DFT results

- 3C-SiC, C$_{Si}$, 3C stacking, center with charge 0 and full tetrahedral symmetry: RPBE at r2SCAN's lattice mean distance from C to 4 C neighbours (for the defect's C) 1.670 Å